DFT results

When TbHSe in P$\bar{6}$m2 is calculated with r²SCAN, the compression modulus is 89 GPa.

When tin(II) tetraborate in P2/c is calculated with r²SCAN, the compression modulus is 31 GPa.

We ran r²SCAN on Ni$_2$Tl$_2$Ga in P$\bar{3}$m1 and found that its compression modulus is 29 GPa.

We ran r2SCAN+rVV10 on MnW$_7$Se$_{15}$Br in Cm and found that its compression modulus is 48 GPa.